Simulation summary

Calculations on the B$_\text{C}$-O$_\text{i}$ associate in 4H-SiC with HSE06 (remark: shallow levels aren't counted) yield a highest stable q of 2 e and a lowest stable net charge of -1 e.

Calculations on the H$_\text{i}$-H$_\text{i}$ associate in monoclinic HfO$_2$ with HSE06 (remark: shallow levels aren't counted) yield a highest stable q of 2 e and a lowest stable net charge of -2 e.

With HSE06, we obtain for the Be$_\text{Ga}$-Be$_\text{Ga}$ associate in wurtzite GaN [P6$_3$mc] (remark: the host may rearrange around Be_Ga–Be_Ga(+1); shallow levels aren't counted) a highest stable q of 1 e.